Calculated properties

We ran transition-state theory with Eckart tunneling on ωB97M-V//ωB97X-D3(BJ) on the gas-phase conversion of ZrF₄ to Zr(SiHCl₂)F₃ via silylation by SiH₂Cl₂ with release of HF (remark: not checked against measurements) and found that its log10 of the reaction probability per collision (100 °C, high-pressure limit) is -32.9, its log10 of the reaction probability per collision (200 °C, high-pressure limit) is -26.9, its log10 of the reaction probability per collision (300 °C, high-pressure limit) is -23.0 and its log10 of the reaction probability per collision (400 °C, high-pressure limit) is -20.2.
When the gas-phase abstraction Cu(P(CH3)3)(acac) + Cl → Cu(P(CH2)(CH3)2)(acac) + HCl (acac: acetylacetonate) is calculated with transition-state theory with Eckart tunneling on ωB97M-V//ωB97X-D3(BJ) (remark: not checked against measurements; overstated, as the saddle lies below the reactants; the pair may be trapped as a complex), the log10 of the reaction probability per collision (100 °C, high-pressure limit) is -0.3, the log10 of the reaction probability per collision (200 °C, high-pressure limit) is -0.8, the log10 of the reaction probability per collision (300 °C, high-pressure limit) is -1.2 and the log10 of the reaction probability per collision (400 °C, high-pressure limit) is -1.5.
We ran transition-state theory with Eckart tunneling on ωB97M-V//ωB97X-D3(BJ) on the gas-phase protolysis Pt(MeCp)(CH3)3 + HBr → Pt(CH₃)₃Br + MeCpH (MeCpH: 1-methylcyclopentadiene) (remark: this method missed its lab check on rates) and found that its log10 of the reaction probability per collision (100 °C, high-pressure limit) is -15.5, its log10 of the reaction probability per collision (200 °C, high-pressure limit) is -13.1, its log10 of the reaction probability per collision (300 °C, high-pressure limit) is -11.6 and its log10 of the reaction probability per collision (400 °C, high-pressure limit) is -10.5.
We ran transition-state theory with Eckart tunneling on ωB97M-V//ωB97X-D3(BJ) on the gas-phase ligand exchange Sc(N(CH3)2)3 + Si2H6 → ScH(N(CH3)2)2 + CH3N(CH3)SiH2SiH3 (remark: not checked against measurements; overstated, as the saddle lies below the reactants) and found that its log10 of the reaction probability per collision (100 °C, high-pressure limit) is -6.3, its log10 of the reaction probability per collision (200 °C, high-pressure limit) is -4.6, its log10 of the reaction probability per collision (300 °C, high-pressure limit) is -4.0 and its log10 of the reaction probability per collision (400 °C, high-pressure limit) is -4.0.
When the gas-phase protolysis Mo(CH2CHCH2)Cp(CO)2 + H2O2 → Mo(OOH)Cp(CO)2 + CH3CHCH2 is calculated with transition-state theory with Eckart tunneling on ωB97M-V//ωB97X-D3(BJ) (remark: this method missed its lab check on rates; part of the path wasn't followed, so the barrier may be higher), the log10 of the reaction probability per collision (100 °C, high-pressure limit) is -17.7, the log10 of the reaction probability per collision (200 °C, high-pressure limit) is -15.1, the log10 of the reaction probability per collision (300 °C, high-pressure limit) is -13.3 and the log10 of the reaction probability per collision (400 °C, high-pressure limit) is -12.0.
We ran transition-state theory with Eckart tunneling on ωB97M-V//ωB97X-D3(BJ) on the reaction of W(OH)Cl₅ with H₂O to form W(OH)₂Cl₄ and HCl in the gas phase (remark: this method missed its lab check on rates) and found that its log10 of the reaction probability per collision (100 °C, high-pressure limit) is -13.8, its log10 of the reaction probability per collision (200 °C, high-pressure limit) is -11.9, its log10 of the reaction probability per collision (300 °C, high-pressure limit) is -10.7 and its log10 of the reaction probability per collision (400 °C, high-pressure limit) is -9.8.
When the gas-phase protolysis Pt(CH3)2(cod) + CH3SH → Pt(CH3S)(CH3)(cod) + CH4 (cod: 1,5-cyclooctadiene) is calculated with transition-state theory with Eckart tunneling on ωB97M-V//ωB97X-D3(BJ) (remark: this method missed its lab check on rates), the log10 of the reaction probability per collision (100 °C, high-pressure limit) is -20.5, the log10 of the reaction probability per collision (200 °C, high-pressure limit) is -17.6, the log10 of the reaction probability per collision (300 °C, high-pressure limit) is -15.5 and the log10 of the reaction probability per collision (400 °C, high-pressure limit) is -14.1.
When the reaction of Pt(CH₃)Cl(CO)₂ with HCl to form PtCl₂(CO)₂ and CH₄ in the gas phase is calculated with transition-state theory with Eckart tunneling on ωB97M-V//ωB97X-D3(BJ) (remark: this method missed its lab check on rates), the log10 of the reaction probability per collision (100 °C, high-pressure limit) is -22.1, the log10 of the reaction probability per collision (200 °C, high-pressure limit) is -18.3, the log10 of the reaction probability per collision (300 °C, high-pressure limit) is -15.8 and the log10 of the reaction probability per collision (400 °C, high-pressure limit) is -14.0.